Simulation summary

Crystal  Space group  Case  Method  Remark  Result
Fe2BiLaO6  R32, #155  -  MS-PBEl  -  enthalpy of formation -1.72 eV per atom
In4CuIr  Fmmm, #69  neutral indium vacancy, 24-atom host supercell  hybrid DFT (HSE06)  -  D(E) averaged from about 0.4 eV below to about 0.4 eV above EF 0.354 states/eV per atom
PtSnTe  Pca21  neutral Sn vacancy, 24-atom cell  DFT (r2SCAN)  -  mean outward NN displacement Δr around the defect -0.006 Å; maximum host-atom displacement 0.340 Å
SiSn  Fmmm  (001) surface, 16.4 Å film, hydrogen-capped  hybrid DFT (HSE06)  -  electron affinity 3.94 eV
V3Nb2HfN6  P3m1, #156  neutral hafnium vacancy, 48-atom simulation cell, with respect to the elemental phases  SevenNet-l3i5 (machine-learned potential)  -  E_f 1.99 eV
MoNb(110) surface  Pm-3m, #221  6.8 Å slab  DFT (r2SCAN)  -  D(E) averaged from about 0.2 eV below to about 0.2 eV above EF 1.074 states/eV per atom
Sn2ZnPt9  P4/mmm, #123  neutral tin-on-platinum antisite defect (site 4 of 4), 24-atom host supercell  DFT (PBEsol)  -  D(E) averaged from about 0.4 eV below to about 0.4 eV above EF 0.314 states/eV per atom
Zn10Cu2Mg  P-1, #2  gold replacing copper (site 2 of 2), 1 out of 4  DFT (r2SCAN)  doubtful: the k-mesh, or the interpolation on it, may be too coarse  lattice parameter a 5.128 Å; b lattice parameter 6.463 Å; c lattice constant 6.707 Å